DFT results

We ran DFT-LDA on Hf2AlSi2 in Immm (+1.6% biaxial strain in the (010) plane) and found that its near-Fermi-level density of states (DOS, window half-width ≈ 0.2 eV) is 0.425 states/eV per atom.
When ZnPdZr4 in Cmmm is calculated with optPBE-vdW, the near-Fermi-level density of states (DOS, window half-width ≈ 0.2 eV) is 0.639 states/eV per atom.
When PdRuSi in F-43m is calculated with LDA+SOC, the near-Fermi-level density of states (DOS, window half-width ≈ 0.2 eV) is 0.680 states/eV per atom.
When TaZrHf2N4 in Pmm2 is calculated with HISS, the near-Fermi-level density of states (DOS, window half-width ≈ 0.2 eV) is 0.294 states/eV per atom.
When AlAu3 in P6_3/mmc is calculated with r²SCAN, the near-Fermi-level density of states (DOS, window half-width ≈ 0.2 eV) is 0.305 states/eV per atom.
When W3B2 in P4/mbm is calculated with r²SCAN, the near-Fermi-level density of states (DOS, window half-width ≈ 0.2 eV) is 0.382 states/eV per atom.
When AlFeMnMo in P4mm ((100) plane strained biaxially by +3.6%) is calculated with GGA-PBEsol, the near-Fermi-level density of states (DOS, window half-width ≈ 0.2 eV) is 0.493 states/eV per atom, the mean carrier speed at the Fermi energy is 2.527 10⁵ m/s, the E_strain is 39.25 meV atom⁻¹ and the mean in-plane stress σ∥ (positive = tensile) is 13.68 GPa.
When NbTa2CN2 in Pm (+1.5% [100]/[010] shear strain) is calculated with HISS+SOC, the near-Fermi-level density of states (DOS, window half-width ≈ 0.2 eV) is 0.162 states/eV per atom, the E_strain is 1.417 meV atom⁻¹ and the shear stress is 2.626 GPa.
We ran GGA-PBEsol on MoTi2 in C2/m and found that its near-Fermi-level density of states (DOS, window half-width ≈ 0.2 eV) is 1.414 states/eV per atom, its mean carrier speed at the Fermi energy is 2.726 10⁵ m/s, its intraband plasma frequency ωp (isotropic average) is 4.842 eV and its mean ρ0 × λ over crystal directions is 7.392 10⁻¹⁶ Ω m².
We ran r²SCAN on Mn2YSiP in I4mm and found that its near-Fermi-level density of states (DOS, window half-width ≈ 0.2 eV) is 0.326 states/eV per atom, its spin polarization near the Fermi level is 5.09 % and its maximum local spin moment is 2.248 μB.
We ran PBEsol+SOC on RuK2Br6 in Fm-3m and found that its near-Fermi-level density of states (DOS, window half-width ≈ 0.2 eV) is 0.566 states/eV per atom, its maximum local spin moment is 1.345 μB and its largest absolute orbital contribution to an atom's magnetic moment is 0.235 μB.
We ran LDA+SOC on FeZnSe2 in P-4m2 (remark: not the ground state) and found that its near-Fermi-level density of states (DOS, window half-width ≈ 0.2 eV) is 1.039 states/eV per atom, its maximum local spin moment is 3.161 μB and its largest absolute orbital contribution to an atom's magnetic moment is 0.128 μB.
We ran HSE on AlCuZr2 in Pmmm and found that its near-Fermi-level density of states (DOS, window half-width ≈ 0.2 eV) is 0.498 states/eV per atom and its mean carrier speed at the Fermi energy is 5.368 10⁵ m/s.
When Ti2TaNi in P4/mmm (on the lattice of Ti2MoNi) is calculated with HSE, the near-Fermi-level density of states (DOS, window half-width ≈ 0.2 eV) is 0.856 states/eV per atom and the mean carrier speed at the Fermi energy is 4.522 10⁵ m/s.
When lanthanum diarsenide (LaAs2) in P2_1/m is calculated with DFT-LDA (remark: doubtful), the near-Fermi-level density of states (DOS, window half-width ≈ 0.2 eV) is 0.435 states/eV per atom.
We ran r2SCAN+D3(BJ) on AgSrSi3 in I4mm and found that its near-Fermi-level density of states (DOS, window half-width ≈ 0.2 eV) is 0.215 states/eV per atom.
When Y3PBi2 in P-3m1 is calculated with DFT-LDA, the near-Fermi-level density of states (DOS, window half-width ≈ 0.2 eV) is 0.211 states/eV per atom.
When ordered Sn0.2Ge0.8 in R3m (ε_[0001] = -1.6%, uniaxial) is calculated with GGA-PBEsol, the near-Fermi-level density of states (DOS, window half-width ≈ 0.2 eV) is 0.050 states/eV per atom, the E_strain is 2.183 meV atom⁻¹ and the uniaxial stress σ (positive in tension) is -1.830 GPa.
When Ag2RuBr6 in Fm-3m is calculated with OFR2 (remark: not the ground state), the near-Fermi-level density of states (DOS, window half-width ≈ 0.2 eV) is 0.425 states/eV per atom, the spin polarization near the Fermi level is -87.02 % and the maximum local spin moment is 1.289 μB.
When Sn5GeSi3C in Cm ((001) plane strained biaxially by -1.5%) is calculated with rVV10, the near-Fermi-level density of states (DOS, window half-width ≈ 0.2 eV) is 0.064 states/eV per atom.
We ran r2SCAN+SOC on Ag3Al5 in P4mm and found that its near-Fermi-level density of states (DOS, window half-width ≈ 0.2 eV) is 0.257 states/eV per atom.
When Cd3Pt in Pmmm is calculated with r2SCAN-L, the near-Fermi-level density of states (DOS, window half-width ≈ 0.2 eV) is 0.308 states/eV per atom and the mean carrier speed at the Fermi energy is 10.26 10⁵ m/s.
We ran GGA-PBEsol on Ni2TiLa in Amm2 (using the LaScNi2 cell parameters) (remark: doubtful: the average over energy may be far from the value at the Fermi level itself, and can even change the other way) and found that its near-Fermi-level density of states (DOS, window half-width ≈ 0.2 eV) is 1.100 states/eV per atom.
When Y2SrP in R-3m (using the CaY2P cell parameters) is calculated with r²SCAN, the near-Fermi-level density of states (DOS, window half-width ≈ 0.2 eV) is 0.946 states/eV per atom, the mean carrier speed at the Fermi energy is 2.388 10⁵ m/s, the intraband plasma frequency ωp (isotropic average) is 2.387 eV, the bare in-plane plasma frequency ωp,ab is 2.779 eV, the ωp ∥ c is 1.285 eV and the mean ρ0 × λ over crystal directions is 24.92 10⁻¹⁶ Ω m².